DFT results

Within HSE06-D3(BJ)//r2SCAN+rVV10 with a CCSD(T) cluster correction, the reaction SiH3CH3(g) → SiH2CH3* + H* (dissociative adsorption) at the two atoms of one dimer (bare Si and bare Si) on otherwise Cl-covered Si(001)-2×1 (2.36 nm² cell) (remark: not checked against measurements) is found to have an E_ads before reaction (negative = bound) of -0.75 eV and an energy of reaction, from isolated reactants to product of -2.51 eV.
The etch step (*O)3TiF + H2O(g) → (*O)2TiF(OH)···*OH (H2O adding across the Ti-O back bond; Ti in place of the reacting Si atom) on α-cristobalite SiO2(101) with 4.9 single silanols per nm² (1.63 nm² cell) was studied in r2SCAN+rVV10 (remark: not checked against measurements), where its adsorption energy E_ads before reaction (negative = exothermic) equals -0.74 eV, its ΔE_rxn from isolated reactants to product equals -0.23 eV and its reaction energy at the most favourable site found (product relative to separated reactants) equals -0.49 eV.